(0001)-oriented β-Si$_3$N$_4$ with 6.0 NH$_2$ and 6.0 NH surface species per nm², band of the antisymmetric C-H stretch of CH2 bonded to two C (mixed with the antisymmetric C-H stretch of CH3 bonded to C; one mode per cell) at the reacting site after the step N-H* + Si(nPr)(OMe)3 → N-Si(nPr)(OMe)2* + MeOH, 1.5 nm² cell / rev-vdW-DF2 (remark: such values missed their lab check in r2SCAN+rVV10; the product may have lower forms) / harmonic frequency ω 2964 1/cm